{"formula": "monoclinic Hf4NbS10", "sg": "C2/m", "xc": "rVV10", "formation energy per atom [eV per atom]": -1.56}
{"formula": "YInSe3", "sg": "P3m1", "xc": "r2SCAN+D3(BJ)", "mean atomic volume [Å3/atom]": 28.8}
{"formula": "CrIr2", "case": "(001) film, about 8 Å thick ({0001} on the underlying hexagonal axes), with Au for the outermost Ir", "xc": "SCAN+rVV10", "net magnetic moment μ [μ_B/atom]": 0.84}
{"formula": "Ta2Co3Sn", "case": "(10-10) film, around 13 Å in thickness, indices relative to the ordered structure's axes, outermost Co exchanged for Fe", "xc": "GGA-PBEsol", "remark": "doubtful", "electron work function [eV]": 4.42}
{"formula": "La2ZnTiO6", "sg": "P21/c", "observed": "a = 7.876 Å (double perovskite, on the paper's own axes)", "xc": "HSE", "length of lattice vector a [Å]": 5.550, "length of lattice vector b [Å]": 5.643, "c [Å]": 9.630}
{"formula": "orthorhombic CuAlSTe", "sg": "I2_12_12_1", "case": "Ge_Al center, 1 out of 8", "xc": "PET-OMAD-S (machine-learned potential)", "substitution energy E_sub [eV]": 1.79}
{"formula": "PtTa2S6", "sg": "C2/m", "case": "sheet, 2 layers", "xc": "HSE06+D3(BJ)", "average DOS within approximately ±0.2 eV of the Fermi level [states/eV per atom]": 0.067}
{"formula": "rhombohedral AgCu8", "sg": "R-3", "xc": "BLYP", "calculated band gap [eV]": 0.00}
{"formula": "tetragonal MgLa2Ir3Ge4", "sg": "P-4m2", "xc": "rev-vdW-DF2", "average DOS within approximately ±0.4 eV of the Fermi level [states/eV per atom]": 0.581}
{"formula": "monoclinic Zr2NiGeSi", "sg": "C2/m", "xc": "r²SCAN", "Debye temperature (elastic) [K]": 423.3}
{"formula": "(110) tetragonal Hf5ZrCo4 surface", "sg": "P4/mmm", "case": "film 8.9 angstroms in thickness", "xc": "r²SCAN", "electron work function [eV]": 4.05}
{"formula": "Ca2Pd6Sb", "sg": "C2/m", "case": "(100) surface, 9.5 Å film", "xc": "HSE", "electron work function [eV]": 3.77}
{"formula": "tetragonal RuIr4Co3", "sg": "P4/mmm", "xc": "PBEsol+DMFT", "calculated band gap [eV]": 0.00}
{"formula": "monoclinic NpSi2 (neptunium disilicide)", "sg": "C2/c", "case": "Si_i^{0} center, 24-atom simulation cell, Si-rich chemical potentials", "xc": "optPBE-vdW", "remark": "doubtful: it includes the strain energy of another functional's geometry", "formation energy E_f [eV]": 2.71}
{"formula": "Pb3Sn2Se5", "case": "(010) film, ≈9-Å-thick layer, film plane {100} in the underlying cubic frame", "xc": "GGA-PBEsol", "length of lattice vector a [Å]": 4.268, "length of lattice vector b [Å]": 21.37, "mean nearest-neighbour (NN) spacing [Å]": 2.929, "vertical distance between the top and bottom atoms [Å]": 5.977}
{"formula": "trigonal Mg3Nb6O11", "sg": "P-3m1", "case": "Br_O center (next to 1 Mg and 3 Nb), 1 out of 22", "xc": "HSE", "remark": "doubtful", "net spin magnetization integrated over the cell [μB]": 0.500, "max. atomic spin moment m_s [μB]": 0.058}
{"formula": "rhombohedral WMoSi3C5", "sg": "R3m", "case": "P_C center (next to 1 Mo and 3 Si), 1 out of 20", "xc": "r²SCAN", "substitution energy E_sub [eV]": 0.49}
{"formula": "triclinic Mg4ZnSSe4", "sg": "P1", "xc": "PET-MAD-S 1.6 (machine-learned potential)", "G_Hill [GPa]": 20.12, "polycrystalline Young's modulus (Hill) [GPa]": 53.49, "highest Γ-point phonon frequency of the simulation cell [cm⁻¹]": 329.9, "Zn5SSe4–Mg5SSe4 mixing energy (I-4 endmembers as reference) [meV/atom]": 7.846, "Voigt-Reuss-Hill Poisson ratio ν_VRH": 0.329, "aggregate compressional wave velocity V_P [km/s]": 4.814}
{"formula": "Zr2Ni2In", "sg": "Cmmm", "xc": "GGA-PBEsol", "mean atomic volume [Å3/atom]": 17.2}
{"formula": "(110) monoclinic Sr3Cu4Al2 surface", "sg": "C2/m", "case": "film 12.0 angstroms in thickness", "xc": "optB88-vdW", "electron work function [eV]": 2.24}
{"formula": "cubic SrPd4Ag", "sg": "F-43m", "case": "Zr_Sr center, 1 out of 4", "xc": "HSE", "substitution energy E_sub [eV]": -0.33}
{"formula": "tetragonal MgCd2HgTe4", "sg": "I-4", "case": "As_Te center, 1 out of 16", "xc": "HSE", "remark": "doubtful", "net spin magnetization integrated over the cell [μB]": 0.494, "max. atomic spin moment m_s [μB]": 0.131}
{"formula": "La2Pd3AuAs4", "sg": "C222", "case": "Zr substituting for La, 1 in 6", "xc": "GGA-PBEsol", "average DOS within approximately ±0.4 eV of the Fermi level [states/eV per atom]": 0.371}
{"formula": "(001) cubic MgS2 surface", "sg": "Pa-3", "case": "film 12.1 angstroms in thickness", "xc": "LAK", "calculated smallest valence-to-conduction band gap at the same k-point [eV]": 3.230}